{"formula": "CaZrSiGeO7", "sg": "P1", "xc": "DFT-r2SCAN", "remark": "doubtful", "directionally averaged hole effective mass (harmonic mean) [m_0]": 3.171}
{"formula": "RbSnAs", "sg": "R3m", "xc": "MVS", "directionally averaged hole effective mass (harmonic mean) [m_0]": 0.396}
{"formula": "Li₂YRhO₄", "sg": "P2/m", "xc": "TASK", "remark": "doubtful", "directionally averaged hole effective mass (harmonic mean) [m_0]": 2.724}
{"formula": "AgCuSc2Se4", "sg": "I-42m", "xc": "DFT-r2SCAN", "directionally averaged hole effective mass (harmonic mean) [m_0]": 1.242}